Computed values

r2SCAN with HSE06 band edges gives an iridium dopant on a magnesium site (Ir_Mg) in sellaite (magnesium fluoride) (remark: a charge may not be stable) a lowest thermodynamically stable charge state of -3 e. HSE06 predicts that a vanadium dopant on an aluminum site in ordered Ga0.25Al0.75P (P-43m) (chemically ordered alloy) (remark: this method missed its lab check) has a lowest thermodynamically stable charge state of -1 e. r2SCAN with HSE06 band edges predicts that a rhodium dopant on an aluminum site (Rh_Al) in ordered In0.5Al0.5P (P-4m2) has a lowest thermodynamically stable charge state of -2 e.